DFT results

Formula; Symmetry; Theory; Optical absorption edge at 1 μm⁻¹ (direct transitions only) [eV]; Computed absorption onset relative to the band gap [eV]; Optical absorption edge at 10 μm⁻¹ (direct transitions only) [eV]; Direct contribution to the absorption coefficient at 589 nm [per μm]; Ideal PCE at 0.5 μm absorber thickness (direct transitions only) [%]
B2O16S4Zn; P2_1/c, no. 14; r2SCAN shifted to the HSE06 gap; 7.96; 0.44; 9.45; 0.00; 0.0
inverse spinel Mg2TiO4; Imma; r2SCAN shifted to the HSE06 gap; 4.43; 0.07; 5.28; 0.00; 0.0
GdK3O8P2; P2_1/m, no. 11; r2SCAN shifted to the HSE06 gap; 6.93; 0.12; 8.64; 0.00; 0.0
FrK2F3; P-3m1; r2SCAN shifted to the HSE06 gap; 7.31; 0.19; 8.32; 0.00; 0.0
CrO6Sr3Y; R-3c, no. 167; r2SCAN+U shifted to the HSE06 gap; 4.75; 0.08; 4.84; 0.00; 0.0
Ag2Cl6CoMn; R3, no. 146; r2SCAN+U shifted to the HSE06 gap; 3.80; 0.12; 4.52; 0.00; 0.3
AuBrFr2; R-3m, no. 166; r2SCAN+rVV10 shifted to the HSE06 gap; 3.54; 0.47; 3.72; 0.00; 1.0
InNbO5Sr; C2/c, no. 15; r2SCAN shifted to the HSE06 gap; 4.61; 0.43; 4.98; 0.00; 0.0